r2SCAN+rVV10 predicts that an atomically thin sheet of HfSSe [C2/m, monoclinic] (2 monolayers) has an E_vac − E_CBM of 5.05 eV.

DFT-PBE predicts that a neutral oxygen self-interstitial in m-hafnia (24-atom simulation cell, O-rich chemical potentials) (remark: doubtful: it includes the strain energy of another functional's geometry) has a formation energy E_f of 1.97 eV.

DFT (LDA) predicts that the (100) surface of Au4O3S3 [C2] (12.9 Å film) has a mean nearest-neighbour distance of 2.083 Å, a distance between the top and bottom atomic planes of the slab of 12.74 Å and a minimum interatomic distance of 1.920 Å.

DFT (LDA) predicts that Se substituting for S in lautite (CuAsS) [Pnma] (1 in 8) (remark: doubtful: it includes the strain energy of another functional's geometry) has an energy of substitution of 0.43 eV.